Crystal, System, Theory, Remark, "E(+5/+4) − EV, with EV of amorphous In3GaZn2O8 [eV]", "E(+4/+2) − EV, with EV of amorphous In3GaZn2O8 [eV]"
"substitutional nitrogen (N_O) near the interface in an amorphous HfO2-on-In3GaZn2O8 stack, both layers amorphous", 6.4 Å into the amorphous In3GaZn2O8 from interface 1, HISS, one site in one model; includes a wider rearrangement of the stack; its depth differs with its charge; the same calculation in HSE06 missed its lab check, 1.30, 1.74